Task: estimate the PBEsol result for ClNNi<sub>2</sub> [No. 115].
Answer: elastic Debye temperature θ<sub>D</sub> 319.1 K